amorphous SiO2 surface with an OH density of 4.1 nm⁻², etch step (*O)SiF3 + HCl(g) → *OH + SiClF3(g) (HCl breaking the last Si-O back bond; once the site has reacted with 2 HF), site with one Si atom initially bonded to three F (1.56, 1.57, 1.57 Å) and one O (1.60 Å), 1.45 nm² surface cell by ωB97M-V//r2SCAN+rVV10 (remark: r2SCAN+rVV10 missed its lab check on barriers; one patch of a glass that a learned potential made; one site of one small amorphous model; the surface is metastable, as it has a lower form) → activation barrier (from the adsorbed state) 1.42 eV, transition-state energy (relative to the separated reactants) 1.05 eV, reverse barrier (from the adsorbed products) 0.90 eV
amorphous InGaZnO4 generated with a cooling rate of 270 K/ps, In atom (bonded to 6 O; 3.83 Å from the defect) at an O vacancy (charge 0; the missing O was bonded to 1 In and 2 Ga; nearest metals Ga at 1.7 Å, In at 2.0 Å, Ga at 2.1 Å, Ga at 3.0 Å and Zn at 3.3 Å) by DFT-r2SCAN (remark: not checked against measurements; a learned potential made the glass; with the core hole its sign may differ) → initial-state In 1s binding-energy shift (relative to its element's mean in the defect-free film) 0.40 eV, initial-state In 1s binding-energy shift (relative to the same atom without the defect) 0.04 eV